Computed values

* tetragonal Au5Zn in No. 123: DFT (r2SCAN) avg. Bader charge (Au) -0.13 e, avg. Bader charge (Zn) 0.65 e